DFT results

BaRuPF (#129), (1 0 1)-oriented surface, 11.2 Å thick film by DFT (r2SCAN) → mean distance to the closest neighbouring atom 2.437 angstrom, height difference between the highest and lowest nuclei in the film 9.916 angstrom, minimum interatomic distance 2.261 angstrom
TaNb3C5 (Cm) by DFT (r2SCAN) → density 7.890 g/cm^3, mean distance to the closest neighbouring atom 2.153 angstrom, a 9.982 angstrom, unit cell dimension b 4.385 angstrom, c 7.058 angstrom, ∠(a, c) of the conventional cell 134.9 degrees
D022 TiAl3 (#139), substitutional Ag impurity at the Ti site (Ag(Ti)), 1/16 substitution by optB88-vdW (remark: doubtful: it includes the strain energy of another functional's geometry) → substitution energy E_sub 2.0 eV
RbNaMg2P2 (#99), neutral Na vacancy (V(Na)), 24 atoms/cell by mTASK (remark: doubtful) → cell spin magnetic moment 0.997 μ_B
SrPd2Bi2 (P-1), neutral Pd vacancy (9-fold site), 30-atom cell by hybrid DFT (HSE06) → DOS near EF (about ±0.4 eV) 0.412 states/eV per atom
Mo2CoNiGe2 (#26) by OFR2 → calculated band-gap energy 0.0 eV
In3Al2P3Sb2 (#8) by HSEsol → calculated minimum direct energy gap 1.126 eV, orientationally averaged effective hole mass (harmonic average) 0.288 m_e
KB2TaO6 (Pmn21), neutral B vacancy, 40-atom cell by DD-r2SCANH → calculated energy separation between the highest filled and lowest empty states 3.656 eV, cell spin magnetic moment 1 μ_B, largest single-site spin moment (m_max) 0.518 μ_B
RuIr2Co9 (P-6m2) by PBEsol+DMFT → max. long-lived d moment (PM state) 0.788 μ_B, largest unscreened (instantaneous) d-shell local moment 1.627 μ_B
InGa3PAs3 (P1), (010) surface, 8.1 Å film by HSEsol → EA 3.8 eV
HfZrRuCo (#216), (1 1 0)-oriented surface, 9.0 Å thick film by EV93 → calculated band-gap energy 0.0 eV
MgNi5, (010) thin film, with a thickness of about 11 Å by DFT (LDA) → magnetic moment per atom 0.4 μB per atom
LaRu2NiGa4 (#166), (10-10)-oriented surface, 4.8 Å thick film by HSE12s → WF 4.2 eV
La4ZnAl2 (#166) by r2SCAN+SOC → average volume per atom 30 Å³/atom
CaYCu2Ge2 (#164) by DFT-PBEsol → bulk modulus 73 GPa
NaIBr2 (#194), (11-20)-oriented surface, 9.2 Å thick film by DFT-PBEsol → calculated minimum direct energy gap 1.410 eV
PdNiCu2 (R-3m), (11-20) surface, 3.9 Å film by SevenNet-l3i5 (machine-learned potential) → E_surf 1.7 J m-2
bct Sn (I4/mmm), (101) surface, 7.7 Å film by WC → WF 3.9 eV; vs experiment: Sn (phase not stated): work function 4.42 eV (relatively uncertain value, contact potential difference)
Cu3SbTe3Se (#8) by PET-OMAD-S (machine-learned potential) → polycrystalline shear wave velocity 1.667 km/s, θD^el 188.8 K
Ba3ZrTi2O9 (P-3m1), neutral F interstitial, 30-atom cell by PBEsol+U → cell spin magnetic moment 1 μ_B, largest single-site spin moment (m_max) 0.223 μ_B
HgZn6Te7 (#1), neutral Te vacancy (V(Te)) (site 2 of 7), 28 atoms/cell by DFT (r2SCAN) → mean outward displacement of first-shell atoms from the defect site -0.106 angstrom, largest atomic shift in the host crystal 1.010 angstrom
ordered Cd0.125Zn0.875O (#156) by DFT (r2SCAN) → a 3.265 angstrom, c 21.32 angstrom
Pb2O3 (#62), (0 0 1)-oriented surface, 5.9 Å thick film by mBEEF → EA 3.9 eV
Cd2SnBr6 (C2/m), neutral Br vacancy (next to 1 Cd and 2 Sn), 36-atom cell by revPBE0 → calculated energy separation between the highest filled and lowest empty states 1.640 eV, cell spin magnetic moment 1 μ_B, largest single-site spin moment (m_max) 0.141 μ_B